rev-vdW-DF2 gives Bi substituting for V (next to 6 Se) in Mo2V2S3Se5 (P3m1) (1 in 6) a substitution energy E_sub of 4.02 eV.
MACE-MPA-0 (machine-learned potential) gives lead incorporated on the gallium sublattice in Hf5Ga intermetallic (Cmmm) (1 out of 6) a substitution energy E_sub of 0.83 eV.